Simulation summary

OsPd$_{2}$Ti$_{4}$W [No. 123] by DFT-PBE -> density 10.33 g/cm³, cohesive energy 6.15 eV/atom, states at Fermi level 0.77 per eV per atom
BiTe$_{2}$Tl [No. 166] by r²SCAN+rVV10 -> density 7.97 g/cm³, energy above competing phases -39 meV/atom, cohesive energy 2.80 eV/atom; vs observed: density = 8.15 g/cm³ (X-ray density)
LiNi$_{3}$O$_{8}$Si$_{2}$ [No. 12] by DFT-HSE06 -> density 4.83 g/cm³
Cd$_{2}$Se$_{4}$Th [No. 66] by r²SCAN+rVV10 -> density 7.10 g/cm³, cohesive energy 4.03 eV/atom